First-principles data

HISS gives the point defect Hf_{Ta} in tetragonal TiTaMoAl [P4mm, No. 99] (1 in 8) a density of states N(E) averaged over approximately EF ± 0.4 eV of 0.371 states/eV per atom.
r2SCAN predicts that InGa5Al2P2As6 [Fmm2] has a ΔEf of -0.50 eV atom⁻¹.
r2SCAN predicts that the point defect Cl_{S} (site 6 of 7) in monoclinic Ag₄CdGe₂S₇ [Cc, No. 9] (1 in 14) has a net spin magnetic moment per cell of 1 μB and a largest local spin magnetic moment μ_spin of 0.209 μB.
SOGGA gives the point defect I_{Se} in monoclinic ordered LaTe₀.₅Se₀.₂₅S₀.₂₅ [P2/m, No. 10] (1 in 4) (remark: doubtful: the average over energy may be far from the value at the Fermi level itself, and can even change the other way) a density of states N(E) averaged over approximately EF ± 0.4 eV of 0.591 states/eV per atom.
HISS gives the neutral point defect V_{Ga} (9-fold site) in monoclinic Sr₂ZnGa₂ [C2/m, No. 12] (30-atom cell) a density of states N(E) averaged over approximately EF ± 0.4 eV of 0.481 states/eV per atom.
r2SCAN predicts that an O3-LiMoO₂(101̄0) slab (6.4 Å film) has a WF of 3.96 eV.
r2SCAN gives a neutral Ni vacancy in TiPdNiAl [F-43m] (32-atom cell, from the pure elements) a formation enthalpy of 1.18 eV.
PBEsol gives orthorhombic LaCo₂Pt₃ [Cmmm, No. 65] a bulk modulus B of 172 GPa.
LDA gives a tetragonal FeGaAl(100) slab [I4mm, No. 107] (12.1 Å film) a largest local spin magnetic moment μ_spin of 2.313 μB.
LDA predicts that a monoclinic Sc₂Co₂Si(100) slab [C2/c, No. 15] (12.7 Å film) has a density of states N(E) averaged over approximately EF ± 0.2 eV of 0.935 states/eV per atom.
PBEsol gives orthorhombic NbMoN₂ [Pmma, No. 51] a density of states N(E) averaged over approximately EF ± 0.4 eV of 0.417 states/eV per atom.
MS0 gives a cubic SnAu(110) slab [Pm3̄m, No. 221] (9.9 Å film) (remark: doubtful: it includes the strain energy of another functional's geometry) a specific surface energy of 0.41 J/m^2.
PBEsol predicts that a monoclinic ordered HgS₀.₆Se₀.₄(100) slab [C2, No. 5] (9.5 Å film) has an average nearest-neighbor distance ⟨dNN⟩ of 2.440 Å, a z_max − z_min of the slab's atomic positions of 9.328 Å and a min. internuclear distance of 2.317 Å.
PBEsol gives monoclinic Ba₂Pt₂In [C2/c, No. 15] a bulk modulus B of 61 GPa.
PBEsol gives the (11-20) surface of LiCrSe2 [R-3m] (11.0 Å film) a largest local spin magnetic moment μ_spin of 2.960 μB.
HSE06 predicts that greenockite (CdS) has a unit-cell parameter a of 4.177 Å, a cell parameter along the c axis of 6.785 Å, a mass per unit volume of 4.681 g/cc, an average nearest-neighbor distance ⟨dNN⟩ of 2.552 Å and a mean nearest-neighbour (NN) distance of sulfur for a coordination number of 4 of 2.553 Å. As measured, it has a = 4.16, c = 6.756 Å (wurtzite) and a density of 4.8 g/cm³ (hexagonal).
HSE06 gives the point defect Ca_{Ba} in orthorhombic Ba₂Au₃SnSb₄ [C222, No. 21] (1 in 6) a density of states N(E) averaged over approximately EF ± 0.4 eV of 0.245 states/eV per atom.
BEEF-vdW predicts that a rhombohedral ordered Zr₀.₅Ti₀.₅PtSi(112̄0) slab [R3m, No. 160] (8.4 Å film) (remark: doubtful: it includes the strain energy of another functional's geometry) has a specific surface energy of 2.01 J/m^2.
HSE06 gives Cu8In6Sn6Bi3Sb [Pm] (remark: doubtful: it includes the strain energy of another functional's geometry) a formation energy referenced to the R3m phases of Cu₄In₃Sn₃Sb₂ and Cu₄In₃Sn₃Bi₂ of -1.646 meV per atom.
r²SCAN+D3(BJ)-ATM predicts that the point defect Ge_{As} (site 1 of 2) in orthorhombic ordered GaAs₀.₇₅Sb₀.₂₅ [Pmm2, No. 25] (1 in 12) (remark: doubtful) has a ΔE_sub of 1.09 eV.
LDA gives the neutral point defect V_{Cu} (3-fold site) in tetragonal Cu₈O₇ [I4̄m2, No. 119] (30-atom cell) a density of states N(E) averaged over approximately EF ± 0.4 eV of 0.606 states/eV per atom, a net spin magnetic moment per cell of 0.014 μB and a largest local spin magnetic moment μ_spin of 0.002 μB.
PBEsol predicts that a tetragonal AuZn₂Ga(110) slab [P4/mmm, No. 123] (9.8 Å film) has a WF of 4.40 eV.
AM05 predicts that Se substituting for As (site 2 of 2) in Ba2GeAs2 [P21/c] (1 in 16) (remark: doubtful: it includes the strain energy of another functional's geometry) has a ΔE_sub of -0.79 eV.
optB88-vdW predicts that BaPdInGa [R3m] (remark: doubtful: it includes the strain energy of another functional's geometry) has a ΔEf of -0.58 eV atom⁻¹.
PBEsol predicts that a rhombohedral Ba₂IrNiZn₆(112̄0) slab [R3̄m, No. 166] (9.9 Å film) has a WF of 3.41 eV.
r2SCAN predicts that a tetragonal Rh₅Ni₄(101) slab [I4/mmm, No. 139] (9.9 Å film) has a density of states N(E) averaged over approximately EF ± 0.2 eV of 1.277 states/eV per atom, a DOS spin polarization near EF of -34.46 % and a largest local spin magnetic moment μ_spin of 1.044 μB.
r2SCAN gives a neutral H interstitial in RuRh2Al3 [P4/mmm] (24-atom cell) a largest displacement of a host atom of 0.112 Å.
WC predicts that the point defect In_{Zn} (6-fold site) in hexagonal SrZn₅ [P6/mmm, No. 191] (1 in 30) has a density of states N(E) averaged over approximately EF ± 0.4 eV of 0.364 states/eV per atom.
TM gives the neutral point defect V_{Sn} (4-fold site) in monoclinic Ag₆Sn₅ [C2/m, No. 12] (33-atom cell) a density of states N(E) averaged over approximately EF ± 0.4 eV of 0.361 states/eV per atom.
r²SCAN+D3(BJ) gives a neutral S-on-W antisite (3-fold site) in W2V2S5Te3 [Pm] (24-atom cell, from the pure elements) a formation enthalpy of 2.73 eV.
HSE06 gives the neutral point defect Nᵢ in orthorhombic Sc₂InN₃ [Pmmm, No. 47] (24-atom cell) (remark: doubtful) a calculated maximum bandgap in the neighbourhood of the Fermi energy of 0.822 eV.
LDA gives a nanosheet of monoclinic ordered Sn₀.₅Ge₀.₅S₀.₅Se₀.₅ [P2₁/m, No. 11] (1 layer) an IP of 4.73 eV.